At the mBEEF level, a 2D form of Hf3S5Te (No. 157) (thickness 1 layer) shows an electron affinity of 5.10 eV.
At the PET-MAD-S 1.6 (machine-learned potential) level, Zr substituting for Hf (11-fold site) in Hf2Ge (P-62m) (1 in 18) shows a substitution energy of -0.32 eV.
At the PET-OMAD-S (machine-learned potential) level, YRuSi (No. 129) shows a C44 of 42.06 GPa, a ν_VRH of 0.278, a polycrystalline longitudinal elastic wave velocity vl of 5.186 km/s, an aggregate shear-wave velocity VS of 2.875 km/s and an elastic-constant Debye temperature TD of 359.2 K.
According to DFT-HSE06, neutral V_As (site 1 of 2) in La6GeAs3S2 (No. 2) (supercell of 36 atoms) has a DOS within ~0.4 eV of EF of 0.290 states/eV per atom.